DFT results

carbon interstitial close to the SiO2/Si3N4 interface, 1.3 Å into the amorphous SiO2 from interface 2, bonded to 1 N + 1 O + 1 Si at charge +2, bonded to 1 O + 2 Si at charge -2; TASK (remark: one site in one model; a metastable level in HSE06; its depth differs with its charge; the same calculation in HSE06 missed its lab check); Fermi level above the amorphous Si3N4 VBM at which charge states +2 and +1 have equal formation energy 0.05 eV